Computed values

We ran rev-vdW-DF2 on the band of the skeletal bend at CH bonded to two C and Hf (the 2nd highest in wavenumber of 3 such; one mode per cell) at the reacting site after the step O-H* + Hf(MeCp)2Me(OMe) → O-Hf(MeCp)Me(OMe)* + MeCpH on α-cristobalite SiO2(101) with 4.9 single silanols per nm² (1.6 nm² cell) (remark: not checked against measurements; the product may have lower forms) and found that its infrared intensity I⊥ (per cell, field perpendicular to the surface plane) is 0.2 km/mol.